Simulation summary

| Crystal | System | Method | Calculated minimum direct band gap [eV] |
|---|---|---|---|
| In4Ga2Se5S | free-standing 2D crystal | PBE0@PBE | 3.320 |